We ran PBE on the (100) face of TaSiAs [P4/nmm] (thickness t = 8.7 Å) and found that its work function Φ is 4.38 eV.

We ran PBE+rVV10L on Al6In2CdSr3Sb3 [P31m] (remark: doubtful: it includes the strain energy of another functional's geometry) and found that its formation energy referenced to the P3m1 phases of SrInAl2Sb and SrCdAl2Sb is 0.890 meV atom⁻¹.

When AlInPSb [P3m1] is calculated with r²SCAN+D3(BJ), the mean density of states in a window of roughly ±0.2 eV centred on EF is 0.035 states/eV per atom.

We ran PET-MAD-S 1.6+D3(BJ) (machine-learned potential) on ordered Ga0.8Al0.2P [R3m] and found that its softest optical mode frequency at q = 0 (negative if unstable) is 56.42 cm⁻¹.

We ran PBE on the (100) surface of CsAlBr4 [Pnma] (12.6 Å film) and found that its mean nearest-neighbor separation is 2.564 Å, its distance between the top and bottom atomic planes of the slab is 11.84 Å and its minimum atomic pair distance r_min is 2.312 Å.

When an aluminum substitutional on tin in ordered Sn0.125Si0.375Ge0.5 [P3m1] (1-in-4 replacement) is calculated with r²SCAN, the mean density of states in a window of roughly ±0.4 eV centred on EF is 0.068 states/eV per atom.

We ran r²SCAN on the (001) face of orthorhombic CaCl2 [Pnnm] (thickness t = 4.1 Å) and found that its surface energy per unit area is 0.32 J m⁻².

We ran PBE on the (001) surface of WMo2Si6 [C222] (19.7 Å film) (remark: doubtful: it includes the strain energy of another functional's geometry) and found that its surface energy per unit area is 1.93 J m⁻².